DFT results

BaClLuO₆ (P312, No. 149) by DFT (LDA) -> conduction-band effective mass 0.58 mₑ
PdRuSc₂ (P4/mmm, No. 123) by SevenNet-0 (machine-learned potential) -> volume 17.3 Å3/atom
C54 Al₂Ru, -0.5% biaxial strain in the (100) plane by DFT (LDA) -> volume 13.3 Å3/atom
Bi2O2Te (I4/mmm), +3% uniaxial strain along [001], other dimensions held by r²SCAN+D3(BJ) -> calculated energy gap 0.00 eV
ZrPtGa5 (P4/mmm) by PET-OMat-S (machine-learned potential) -> compression modulus 103 GPa
ScPS4 (P-1) by r²SCAN+D3(BJ) -> calculated energy gap 2.01 eV
AsGdNi (P6₃/mmc, No. 194) by PBEsol+DMFT -> largest long-lived d-shell local moment in the paramagnetic state 0.025 μB, maximum equal-time d-shell moment 0.972 μB, quasiparticle mass renormalization 1.086
AlB₂P₃ (P3m1, No. 156) by OFR2 -> volume 14.4 Å3/atom
TaGa (Cmmm) by DFT-HSE06 -> volume 16.4 Å3/atom
rock-salt HfN (Fm-3m, No. 225), +5.4% shear strain between [110] and [001] by DFT-PBEsol (remark: doubtful) -> E_strained − E_unstrained 11.51 meV/atom
LaNi₂Si₂ (I4/mmm, No. 139) by PET-OMAD-S (machine-learned potential) -> volume 15.8 Å3/atom
Al₂Ga₂NP₃ (C2, No. 5) by DFT-r2SCAN -> E_form -0.64 eV atom⁻¹
MoS₂Te₂Ti (P3m1, No. 156), +1.5% shear strain between [11-20] and [0001] by r²SCAN+D3(BJ) (remark: without LO-TO splitting) -> highest Γ-point phonon frequency 402 cm⁻¹
BeSe (P-3m1, No. 164) by HSE06+D3 -> calculated energy gap 3.78 eV [measured: BeSe (F-43m): band gap = 4.2 eV]
AgMg₂Y (F-43m, No. 216) by SevenNet-l3i5 (machine-learned potential) (remark: without LO-TO splitting) -> highest Γ-point phonon frequency 208 cm⁻¹
InPd (R-3m, No. 166) by DFT (LDA) -> near-Fermi-level density of states (DOS, window half-width ≈ 0.2 eV) 0.361 states/eV per atom, Fermi velocity averaged over the Fermi surface 8.602 10⁵ m/s, total energy with respect to the P213 structure 146.0 meV/atom
Al4C2SSe (I-4) by PBEsol on HSE06 bands + SOC -> directionally averaged electron mobility at 300 K 450.7 cm²/(V s), electron mobility (⊥ c, 300 K) 513.6 cm²/(V s), electron mobility parallel to c at 300 K 325.0 cm²/(V s), hole mobility μ_h at 300 K (averaged over directions) 60.53 cm²/(V s), μ_h in the basal plane at 300 K 64.54 cm²/(V s), mobility of holes in the c direction at 300 K 52.51 cm²/(V s)
AlAsNi₅ (P4/mmm, No. 123) by SevenNet-l3i5 (machine-learned potential) -> arithmetic mean of the Voigt and Reuss shear moduli 55.79 GPa, Hill-averaged Young's modulus 151.8 GPa, C11 236.0 GPa, C12 146.1 GPa, C13 163.5 GPa, C33 214.1 GPa
BaLaNaS3 (Cmcm) by DFT-PBEsol -> total (electronic + ionic) dielectric constant 19.2
BiCdGeP (I2₁2₁2₁, No. 24) by PET-OMat-S+D3(BJ) (machine-learned potential) -> lowest zone-centre optic mode frequency (negative when imaginary) 25.09 cm⁻¹
CuNi₂Y₃ (P4/mmm, No. 123) by DFT-r2SCAN -> near-Fermi-level density of states (DOS, window half-width ≈ 0.2 eV) 0.664 states/eV per atom
Cl₆Li₂Re (R-3, No. 148) by DFT-PBEsol -> net magnetization 0.33 μB/atom
Ga3AlAsSb3 (Pmm2), +1.2% biaxial strain in the (100) plane by DFT-r2SCAN -> E_strained − E_unstrained 3.085 meV/atom, average in-plane stress (tensile positive) 1.485 GPa
Ta4NbW (C2/m) by r²SCAN+D3(BJ) -> near-Fermi-level density of states (DOS, window half-width ≈ 0.2 eV) 1.081 states/eV per atom